Q: What does r2SCAN give for Ca₅Sn₂As₆ [Pbam]?
A: The formation energy from the elements is -1.03 eV per atom.